formula	symmetry	system	functional	shortest Rh–O bond length, q = -1 [Å]	Rh displacement from the ideal lattice site, charge state -1 [Å]	shortest Rh–O bond length, q = -2 [Å]	Rh displacement from the ideal lattice site, charge state -2 [Å]	shortest Rh–O bond length, q = -3 [Å]	Rh displacement from the ideal lattice site, charge state -3 [Å]
ordered Hf₀.₅Zr₀.₅O₂	Cmmm	Rh_{Zr}	HSE06	2.07	0.00	2.12	0.00	2.23	0.00